{"compound": "CaMnRhP2(1 0 0) surface", "space_group": "I-4m2", "system": "3.9 Å thick film", "method": "HSE06", "maximum local spin moment [Bohr magnetons]": 3.915}